Computed values

| Crystal | Symmetry | Case | Functional | Remark | Result | measured |
|---|---|---|---|---|---|---|
| La2O2Te5 | Cmcm | - | DFT (r2SCAN) | - | transparency bandwidth above the lowest plasmon energy 0.00 eV; spectral bandwidth of optical hyperbolicity 2.98 eV; CIELAB chroma C*ab 6; CIE L* 86; a* value -2; yellowness (b*) 6 | - |
| SrLaTiN3 | C2/c | - | DFT (r2SCAN) | - | enthalpy of formation -1.57 eV atom⁻¹ | - |
| pyrite-type IrO2 | - | - | DFT (r2SCAN) | - | max. atomic moment 0.28 Bohr magnetons; spontaneous magnetization 0.25 T; abs((N_↑ − N_↓)/(N_↑ + N_↓)) at EF 22 %; FM stabilisation energy against the most favourable competing order 12 meV per magnetic atom | - |
| Ta2CuZn3(11-22) slab | P63/mmc | - | DFT (r2SCAN) | - | surface energy σ 2.17 J/m2 | - |
| LuAlO3 | P63cm | - | DFT (r2SCAN) | - | average volume per atom 11.2 Å³/atom | - |
| In2Mo2O7 | I-4 | - | r²SCAN+U | - | max. atomic moment 1.03 Bohr magnetons; spontaneous magnetization 0.00 T; FM stabilisation energy against the most favourable competing order -12 meV per magnetic atom | - |
| AgScO2 | P2/c | - | DFT (r2SCAN) | - | net spin moment 0.00 Bohr magnetons per atom | - |
| CaCu2Si2 | I4/mmm | - | linear response in PBEsol | - | electron-phonon coupling strength 0.26 | - |
| SrCuTeF | P4/nmm | element: Te | harmonic phonons in HSE06 (as a correction to r²SCAN's) | - | HSE06 frequency of the softest zone-centre optic mode (negative when imaginary) 38 cm⁻¹; highest Γ-point phonon frequency without LO-TO splitting (HSE06) 264 cm⁻¹; minimum phonon frequency over cell-doubling q-points from HSE06 (negative values denote imaginary frequencies) 18 cm⁻¹; minimum phonon frequency ω_min from the HSE06 hybrid functional (negative if imaginary, otherwise 0) 0 cm⁻¹; maximum phonon frequency (HSE06) 349 cm⁻¹; HSE06 mean phonon frequency ⟨ω⟩ 136 cm⁻¹ | - |
| Ba2WO5 | Pca21 | (100) surface | DFT (r2SCAN) | - | surface energy σ 0.74 J/m2 | - |
| VO2F | Cmc21 | - | r²SCAN+U+rVV10, harmonic | relaxed again to a c axis 8% shorter than its try's | minimum Γ-point optical phonon frequency using r2SCAN with a Hubbard U correction (imaginary modes negative) -40 cm⁻¹; highest zone-centre mode frequency from r²SCAN+U, neglecting LO–TO splitting 1091 cm⁻¹; lowest phonon frequency at cell-doubling wave vectors (r2SCAN+U, negative if imaginary) -50 cm⁻¹; frequency of the most unstable phonon mode from r²SCAN+U (negative, or 0 if all modes are stable) -50 cm⁻¹; highest lattice vibrational frequency from r2SCAN with a Hubbard U correction 1092 cm⁻¹ | - |
| NaCl-type ThN | - | spin-orbit: if heavy | the bands' velocities (r²SCAN, with PBEsol's spin-orbit correction) | - | unscreened plasma frequency (r2SCAN, spin-orbit corrected where applicable) 6.72 eV | - |
| MgZr(BO3)2 | R-3 | - | hybrid DFT (HSE06) | - | calculated band gap 6.07 eV | - |
| Be3Al2SiS8 | P-4 | - | DFT (r2SCAN) | - | crystal density 2.40 g cm⁻³; energy relative to competing phases 39 meV per atom; cohesive energy per atom 4.44 eV atom⁻¹ | - |
| Ca2BiVO6 | Cmc21 | - | AMSET without the carriers' screening of phonons (r²SCAN's bands fitted to HSE06's, with spin-orbit coupling) | - | μe (AMSET, 900 K) 0.0 cm²/(V s); maximum n-type power factor at 900 K (AMSET) 0.8 μW/(cm K²); AMSET-predicted Seebeck coefficient α at 900 K for 10¹⁹ cm⁻³ electron doping -512 μV/K; peak dimensionless figure of merit for electron carriers at 900 K with an assumed phonon thermal conductivity κph 0.07; AMSET electron mobility along the second-best axis at 900 K 1 cm²/(V s); polar optical phonon scattering rate of electrons in the pure crystal at 900 K 854.6 per ps | - |
| rock-salt ZrN | - | - | DFT (r2SCAN) | - | square root of the Fermi-surface average of v_F² 10.59 10⁵ m/s; a-axis plasma frequency 8.93 eV; intraband plasma frequency for b-axis polarisation 8.93 eV; intraband plasma frequency for c-axis polarisation 8.93 eV | - |
| Ti3TaO8 | P-4m2 | - | DFT (r2SCAN) | - | reflectivity difference ΔR between polarisations at λ = 633 nm 9 points; avg. imaginary dielectric constant from band-to-band transitions (800–2500 nm) 3.6; ⟨σ_abs⟩/V over the 700–1350 nm band for a small sphere in H₂O 13.3 μm² per μm³; ⟨σ_abs⟩/V over the 400–700 nm band for a small sphere in H₂O 1.5 μm² per μm³ | - |
| Si2BAsO8 | P-4 | - | hybrid DFT (HSE06) | - | calculated direct band gap 5.86 eV | - |
| BiOCl(001) slab | P4/ncc | - | r²SCAN+rVV10 | - | surface energy σ 0.09 J/m2 | - |
| LiCaZn3Al4 | P4/mmm | (100) surface | DFT-PBEsol | - | surface energy σ 1.05 J/m2 | - |
| W2IrB6(310) slab | Cmcm | - | DFT (r2SCAN) | - | surface energy σ 2.88 J/m2 | - |
| Tc5BeSi2 | I4/mcm | - | DFT (r2SCAN) | - | net spin moment 0.00 Bohr magnetons per atom | - |
| ZrSeS | P3m1 | - | r²SCAN+rVV10, without spin-orbit coupling, averaged at 300 K, over all directions | - | average hole effective mass 0.58 mₑ | - |
| CoSn3F3 | R3m | - | r²SCAN+rVV10 | - | net spin moment 0.00 Bohr magnetons per atom | - |
| tetragonal TlInSe2 | I4/mcm | - | r²SCAN+rVV10, an upper bound | - | energy gain from the polar distortion 0.0 meV per atom; barrier height ΔE for switching the polarization from +P to −P 0.0 meV per atom | - |
| YBeSi2(001) slab | Cmcm | - | r²SCAN+rVV10 | - | work function 3.95 eV | - |
| NaVO3 | Amm2 | - | r²SCAN+U | - | crystal density 3.62 g cm⁻³; energy relative to competing phases 68 meV per atom | NaVO3 (β, metamunirite, Pnma): density 2.877 g/cm³ (synthetic, specific gravity) |
| TbNi4Au | F-43m | - | DFT (r2SCAN) | - | crystal density 11.82 g cm⁻³; energy relative to competing phases 31 meV per atom; electronic density of states at the Fermi level N(EF) 0.80 per eV per atom | - |
| CaRhSn2 | Cmcm | - | DFT (r2SCAN) | - | intermediate principal plasma energy normalized to the largest 0.84; total solar absorptance of a smooth, flat surface 46 %; daylight transmittance at a film thickness of 10 nm 33 %; Q_LSP (−ε′/ε″) at 633 nm 0.00; R at 633 nm 45 %; reflectivity difference ΔR between polarisations at λ = 633 nm 14 points | - |
| ordered Mg0.8Cd0.2S | Cmc21 | - | r²SCAN, at 300 K with vibrations | - | equilibrium volume at 300 K (r2SCAN + phonons) 23.37 Å³/atom | - |
| ZnBeO2 | I-42d | temperature: 300 | Boltzmann equation in r²SCAN | - | orientation-averaged phonon thermal conductivity at 300 K from r²SCAN Boltzmann transport calculations 26.70 W m⁻¹ K⁻¹; lattice thermal conductivity along the least conductive direction at 300 K (BTE, r2SCAN) 23.43 W m⁻¹ K⁻¹; κL,max/κL,min at 300 K (r2SCAN, BTE) 1.21; r2SCAN BTE mode-averaged phonon linewidth normalized by frequency at 300 K 0.90 %; relative coherence contribution to the lattice thermal conductivity at 300 K (BTE, r2SCAN) 1.14 % | - |
| BiSbSe3S | Cm | temperature: 600, bands: hse06, doping: 19 | Boltzmann transport at a constant relaxation time (r²SCAN's bands fitted to HSE06's, with spin-orbit coupling) | - | n-type Seebeck coefficient S (10¹⁹ cm⁻³, 600 K, CRTA) -420 μV/K; electron conductivity effective mass at 600 K and a carrier concentration of 10¹⁹ cm⁻³ 0.58 mₑ; Fermi surface complexity factor at an electron concentration of 10¹⁹ cm⁻³ and 600 K 3.3; doping-optimized n-type power factor at 600 K for a 10 fs scattering time 28.3 μW/(cm K²); best-axis power factor S²σ at optimal electron doping at 600 K for a relaxation time of 10 fs 46.3 μW/(cm K²); n-type power factor anisotropy at 600 K (best-axis peak over worst-axis value at the same doping) 3.9 | - |